Q: What does MACE-MPA-0 (machine-learned potential) give for Zn5CdS5Te (P3m1) (remark: without LO-TO splitting)?
A: The top zone-centre optical mode is 314 cm^-1.